{"formula": "reaction Mo(CH2CHCH2)Cp(CO)2* → Mo(CH2CHCH2)(CO)2* + (Cp)* on Mo(321) precovered with 10.8 H per nm²", "case": "1.67 nm² surface supercell", "xc": "harmonic transition-state theory on rev-vdW-DF2", "remark": "this method missed its lab check on clean surfaces' barriers; an adsorbate's ring lies on the surface, and has nearly left its metal; the barrier may be too high, as the path starts above the reactants' lowest state; may be too fast, as any rise to the separated fragments isn't counted", "log10 k_f(200 °C) in s⁻¹": 8.5, "log10 k_f(300 °C) in s⁻¹": 9.4, "log10 k_f(400 °C) in s⁻¹": 10.1}
{"formula": "bond scission of adsorbed CH3N(CH3)CH2CH2 that gives N(CH3)2* and C2H4* on the Al-terminated (10-11) surface of Ni2Al3", "xc": "harmonic transition-state theory on r²SCAN+rVV10//rev-vdW-DF2", "remark": "the same calculation in rev-vdW-DF2 missed its lab check on barriers", "log10 k_f(200 °C) in s⁻¹": 1.1, "log10 k_f(300 °C) in s⁻¹": 3.5, "log10 k_f(400 °C) in s⁻¹": 5.2, "log₁₀(k_−1/s⁻¹), reverse step, per site with θ = 1 for each reacting adsorbate, T = 300 °C": -5.4}
{"formula": "elementary step CH3C(CH)(O)O* + O* → CH3C(C)(O)O* + OH* on Ir(100)", "xc": "harmonic transition-state theory on rev-vdW-DF2", "remark": "this method missed its lab check on barriers", "log₁₀(k_1/s⁻¹), forward step, per site with θ = 1 for each adsorbed reactant, T = 200 °C": 6.3, "log₁₀(k_1/s⁻¹), forward step, per site with θ = 1 for each adsorbed reactant, T = 300 °C": 7.5, "log₁₀(k_1/s⁻¹), forward step, per site with θ = 1 for each adsorbed reactant, T = 400 °C": 8.3, "log₁₀(k_−1/s⁻¹), reverse step, per site with θ = 1 for each reacting adsorbate, T = 300 °C": 7.9}
{"formula": "decomposition of AlI3* to AlI2* + I* on Al/Co-terminated CoAl(110) preloaded with 3.3 I/nm²", "case": "0.91 nm² surface supercell", "xc": "harmonic transition-state theory on r²SCAN+rVV10//rev-vdW-DF2", "remark": "the same calculation in rev-vdW-DF2 missed its lab check on clean surfaces' barriers; the slab's lower magnetic state isn't used; may be too fast, as any rise to the separated fragments isn't counted", "log10 k_f(200 °C) in s⁻¹": 10.1, "log10 k_f(300 °C) in s⁻¹": 10.5, "log10 k_f(400 °C) in s⁻¹": 10.8, "log10 γ (reaction probability per gas-phase collision with the surface, no blocking by the layer, 300 °C)": 0.0}
{"formula": "reaction I2* → 2 I* on Al-terminated D023-ZrAl3(110)", "xc": "harmonic transition-state theory on rev-vdW-DF2", "remark": "this method missed its lab check on barriers; no saddle was found on the path", "log10 k_f(200 °C) in s⁻¹": 13.0, "log10 k_f(300 °C) in s⁻¹": 13.1, "log10 k_f(400 °C) in s⁻¹": 13.1, "log₁₀(k_−1/s⁻¹), reverse step, per site with θ = 1 for each reacting adsorbate, T = 300 °C": -8.2, "log10 γ at 300 °C, γ = reaction probability per gas-surface collision": 0.0}
{"formula": "dissociation step SiH3CH3(ad) → CH3(ad) + SiH3(ad) on Co/Si-terminated CoSi(100) precovered with 13.7 × 10¹⁴ Si atoms/cm²", "case": "1.17 nm² surface supercell", "xc": "harmonic transition-state theory on optB88-vdW//rev-vdW-DF2", "remark": "the same calculation in rev-vdW-DF2 missed its lab check on clean surfaces' barriers", "log10 k_f(200 °C) in s⁻¹": -8.1, "log10 k_f(300 °C) in s⁻¹": -4.8, "log10 k_f(400 °C) in s⁻¹": -2.4, "log₁₀(k_−1/s⁻¹), reverse step, per site with θ = 1 for each reacting adsorbate, T = 300 °C": -13.6, "log10 γ at 300 °C, γ = reaction probability per gas-surface collision": -16.0}
{"formula": "the reaction NiCl2* + Si* → NiCl* + SiCl* on Ni(111)", "xc": "harmonic transition-state theory on RPBE//rev-vdW-DF2", "remark": "the saddle is only one stage's, and another may be higher; a lower minimum lies just before the saddle; DFT didn't follow the whole path", "log₁₀(k_1/s⁻¹), forward step, per site with θ = 1 for each adsorbed reactant, T = 200 °C": 12.0, "log₁₀(k_1/s⁻¹), forward step, per site with θ = 1 for each adsorbed reactant, T = 300 °C": 12.1, "log₁₀(k_1/s⁻¹), forward step, per site with θ = 1 for each adsorbed reactant, T = 400 °C": 12.2}
{"formula": "PH_ads → H_ads + P_ads on NiAl(100), Al-terminated", "xc": "harmonic transition-state theory on optB88-vdW//rev-vdW-DF2", "remark": "the same calculation in rev-vdW-DF2 missed its lab check on barriers", "log10 k_f(200 °C) in s⁻¹": 5.5, "log10 k_f(300 °C) in s⁻¹": 6.8, "log10 k_f(400 °C) in s⁻¹": 7.7, "log₁₀(k_−1/s⁻¹), reverse step, per site with θ = 1 for each reacting adsorbate, T = 300 °C": 0.5}
{"formula": "*BHF2 → *BHF + *F over Rh(100)", "xc": "harmonic transition-state theory on RPBE//rev-vdW-DF2", "remark": "the path may rise further; only an estimate, as no saddle converged; further bonds break past the saddle", "log10 k_f(200 °C) in s⁻¹": 2.3, "log10 k_f(300 °C) in s⁻¹": 4.0, "log10 k_f(400 °C) in s⁻¹": 5.3, "log10 γ at 300 °C, γ = reaction probability per gas-surface collision": -10.9}
{"formula": "reaction Ni(dmap)2* → Ni(CH3N(CH3)CHCH(CH3)O)(dmap)* + H* on Ni/Si-terminated NiSi(111) precovered with 2.6 N(CH3)2 per nm²", "case": "1.54 nm² cell, dmap: 1-dimethylamino-2-propoxide", "xc": "harmonic transition-state theory on optB88-vdW//rev-vdW-DF2", "remark": "the same calculation in rev-vdW-DF2 missed its lab check on clean surfaces' barriers; the layer rearranges into a higher form than its reference, and a lower one may exist; may be too fast, as any rise to the separated fragments isn't counted", "log10 k_f(200 °C) in s⁻¹": -7.6, "log10 k_f(300 °C) in s⁻¹": -4.0, "log10 k_f(400 °C) in s⁻¹": -1.4}
{"formula": "Cl loss from Si2Cl6* to give SiCl2SiCl3* and Cl* on the Si-terminated (10-12) facet of NbSi2 already carrying 13.7 Si adatoms per nm²", "case": "1.53 nm² surface supercell", "xc": "harmonic transition-state theory on optB88-vdW//rev-vdW-DF2", "remark": "the same calculation in rev-vdW-DF2 missed its lab check on clean surfaces' barriers; the layer has a lower arrangement that the search missed; may be too fast, as any rise to the separated fragments isn't counted", "log10 k_f(200 °C) in s⁻¹": 9.7, "log10 k_f(300 °C) in s⁻¹": 10.1, "log10 k_f(400 °C) in s⁻¹": 10.4, "log10 γ at 300 °C, γ = reaction probability per gas-surface collision": -0.5}
{"formula": "the reaction Ti(N(CH3)2)2Cl2* → Ti(N(CH3)2)2Cl* + Cl* on Al-terminated γ-TiAl(110) precovered with 7.3 Cl per nm²", "case": "1.37 nm² cell", "xc": "harmonic transition-state theory on optB88-vdW//rev-vdW-DF2", "remark": "the same calculation in rev-vdW-DF2 missed its lab check on clean surfaces' barriers; the surface itself rearranges; the layer rearranges into a lower form than its reference; the layer has a lower arrangement that the search missed; the saddle has no imaginary mode on a rigid slab; counts from the reactant's rearranged layer; the top may be too high, as its layer is in a higher form than the reactant's; the search may have missed a lower arrangement of the layer; may include a further rebuilding of the surface; the layer is metastable; may be too fast, as any rise to the separated fragments isn't counted", "log10 k_f(200 °C) in s⁻¹": -0.3, "log10 k_f(300 °C) in s⁻¹": 1.0, "log10 k_f(400 °C) in s⁻¹": 2.0}
{"formula": "surface reaction SiH3Cl* → SiH3* + Cl* on CsCl-type RuSi (110), Ru/Si-terminated, carrying 12.3 F per nm² beforehand", "case": "0.97 nm² surface supercell", "xc": "harmonic transition-state theory on RPBE//rev-vdW-DF2", "remark": "the surface itself rearranges; the layer rearranges into a lower form than its reference; an adsorbed state may be short-lived; it may split as it lands; the layer has a lower arrangement that the search missed; the barrier may be far too high, as the path may not begin at the reactant's lowest pose; counts from the reactant's rearranged layer; the top may be too high, as its layer is in a higher form than the reactant's; may include a further rebuilding of the surface; only an estimate, as no saddle converged; the reactant is unbound in this method, so this means little", "log10 k_f(200 °C) in s⁻¹": -12.4, "log10 k_f(300 °C) in s⁻¹": -8.3, "log10 k_f(400 °C) in s⁻¹": -5.4}
{"formula": "reaction Hf(CH3)2(Cp)* → Hf(CH3)(Cp)* + CH3* on Hf/N-terminated HfN(100)", "xc": "harmonic transition-state theory on rev-vdW-DF2", "remark": "this method missed its lab check on barriers; the saddle has no imaginary mode on a rigid slab", "log10 k_f(200 °C) in s⁻¹": 5.0, "log10 k_f(300 °C) in s⁻¹": 6.3, "log10 k_f(400 °C) in s⁻¹": 7.2, "log₁₀(k_−1/s⁻¹), reverse step, per site with θ = 1 for each reacting adsorbate, T = 300 °C": 7.0}
{"formula": "Ti(C6H6)2(ads) → Ti(C6H6)(ads) + C6H6(ads) on C49-TiSi2(021) (Si termination, a < c < b)", "xc": "harmonic transition-state theory on RPBE//rev-vdW-DF2", "remark": "the path may rise further; only an estimate, as no saddle converged; the reactant is unbound in this method, so this means little", "log10 k_f(200 °C) in s⁻¹": 9.2, "log10 k_f(300 °C) in s⁻¹": 9.8, "log10 k_f(400 °C) in s⁻¹": 10.2}
{"formula": "reaction RuCp2* → Ru(Cp)* + (Cp)* on Ru(10-15) precovered with 11.8 H per nm²", "case": "1.69 nm² surface supercell", "xc": "harmonic transition-state theory on rev-vdW-DF2", "remark": "this method missed its lab check on clean surfaces' barriers; an adsorbate's ring lies on the surface, and has nearly left its metal; may be too fast, as any rise to the separated fragments isn't counted", "log10 k_f(200 °C) in s⁻¹": 11.7, "log10 k_f(300 °C) in s⁻¹": 12.0, "log10 k_f(400 °C) in s⁻¹": 12.2}
{"formula": "surface decomposition of SiI3N(CH3)2* to SiI2N(CH3)2* + I* on the Si termination of Mo5Si3(110)", "xc": "harmonic transition-state theory on r²SCAN+rVV10//rev-vdW-DF2", "remark": "the same calculation in rev-vdW-DF2 missed its lab check on barriers; no saddle was found on the path", "log10 k_f(200 °C) in s⁻¹": 12.4, "log10 k_f(300 °C) in s⁻¹": 12.7, "log10 k_f(400 °C) in s⁻¹": 12.9, "log₁₀(k_−1/s⁻¹), reverse step, per site with θ = 1 for each reacting adsorbate, T = 300 °C": -2.7, "log10 γ at 300 °C, γ = reaction probability per gas-surface collision": 0.0}
{"formula": "reaction ZrCp2Cl2* + SiH3* → ZrCp2Cl* + SiH3Cl* on Si-terminated ZrSi2(021) (axes c < a < b)", "xc": "harmonic transition-state theory on RPBE//rev-vdW-DF2", "remark": "the barrier may be far too high, as the path may not begin at the reactant's lowest pose", "log₁₀(k_1/s⁻¹), forward step, per site with θ = 1 for each adsorbed reactant, T = 200 °C": -2.3, "log₁₀(k_1/s⁻¹), forward step, per site with θ = 1 for each adsorbed reactant, T = 300 °C": 0.3, "log₁₀(k_1/s⁻¹), forward step, per site with θ = 1 for each adsorbed reactant, T = 400 °C": 2.1, "log₁₀(k_−1/s⁻¹), reverse step, per site with θ = 1 for each reacting adsorbate, T = 300 °C": 6.0}
{"formula": "Co(PF3)(ads) → Co(ads) + PF3(ads) on CoSi2(110) with mixed Co/Si termination", "xc": "harmonic transition-state theory on r²SCAN+rVV10//rev-vdW-DF2", "remark": "the same calculation in rev-vdW-DF2 missed its lab check on barriers", "log10 k_f(200 °C) in s⁻¹": 3.0, "log10 k_f(300 °C) in s⁻¹": 4.7, "log10 k_f(400 °C) in s⁻¹": 5.8, "log₁₀(k_−1/s⁻¹), reverse step, per site with θ = 1 for each reacting adsorbate, T = 300 °C": 3.8}
{"formula": "the reaction C2H5* → CH3CH* + H* on Al/Ru-terminated RuAl(110)", "xc": "harmonic transition-state theory on r²SCAN+rVV10//rev-vdW-DF2", "remark": "the same calculation in rev-vdW-DF2 missed its lab check on barriers; the slab's lower magnetic state isn't used", "log10 k_f(200 °C) in s⁻¹": 11.8, "log10 k_f(300 °C) in s⁻¹": 12.0, "log10 k_f(400 °C) in s⁻¹": 12.2, "log₁₀(k_−1/s⁻¹), reverse step, per site with θ = 1 for each reacting adsorbate, T = 300 °C": 7.6}
{"formula": "reaction SiH* → H* + Si* on Si-terminated Mo3Si(110) precovered with 5.9 O per nm²", "case": "1.35 nm² surface supercell", "xc": "harmonic transition-state theory on RPBE//rev-vdW-DF2", "remark": "the layer rearranges into a higher form than its reference, and a lower one may exist", "log10 k_f(200 °C) in s⁻¹": 6.9, "log10 k_f(300 °C) in s⁻¹": 7.9, "log10 k_f(400 °C) in s⁻¹": 8.7, "log₁₀(k_−1/s⁻¹), reverse step, per site with θ = 1 for each reacting adsorbate, T = 300 °C": 9.4}
{"formula": "reaction AlCpCl2* → AlCl2* + (Cp)* on Al/Cu-terminated θ-CuAl2(101)", "xc": "harmonic transition-state theory on r²SCAN+rVV10//rev-vdW-DF2", "remark": "the same calculation in rev-vdW-DF2 missed its lab check on barriers", "log10 k_f(200 °C) in s⁻¹": 7.9, "log10 k_f(300 °C) in s⁻¹": 8.7, "log10 k_f(400 °C) in s⁻¹": 9.3, "log₁₀(k_−1/s⁻¹), reverse step, per site with θ = 1 for each reacting adsorbate, T = 300 °C": 9.8, "log10 γ at 300 °C, γ = reaction probability per gas-surface collision": 0.0}
{"formula": "surface reaction SiBrN(CH3)2_ads → SiN(CH3)2_ads + Br_ads on tetragonal MoSi2(110) terminated by both Mo and Si atoms", "xc": "harmonic transition-state theory on optB88-vdW//rev-vdW-DF2", "remark": "the same calculation in rev-vdW-DF2 missed its lab check on barriers; the saddle has no imaginary mode on a rigid slab", "log10 k_f(200 °C) in s⁻¹": 10.7, "log10 k_f(300 °C) in s⁻¹": 11.3, "log10 k_f(400 °C) in s⁻¹": 11.7, "log₁₀(k_−1/s⁻¹), reverse step, per site with θ = 1 for each reacting adsorbate, T = 300 °C": 9.3}
{"formula": "the reaction TiI4* + SiI3* → TiI3* + SiI4* on Si/Ti-terminated Ti5Si3(0001)", "xc": "harmonic transition-state theory on optB88-vdW//rev-vdW-DF2", "remark": "the same calculation in rev-vdW-DF2 missed its lab check on barriers; the program warned about an electronic state; the barrier may be far too high, as the path may not begin at the reactant's lowest pose", "log₁₀(k_1/s⁻¹), forward step, per site with θ = 1 for each adsorbed reactant, T = 200 °C": -20.0, "log₁₀(k_1/s⁻¹), forward step, per site with θ = 1 for each adsorbed reactant, T = 300 °C": -14.3, "log₁₀(k_1/s⁻¹), forward step, per site with θ = 1 for each adsorbed reactant, T = 400 °C": -10.2, "log₁₀(k_−1/s⁻¹), reverse step, per site with θ = 1 for each reacting adsorbate, T = 300 °C": -4.3}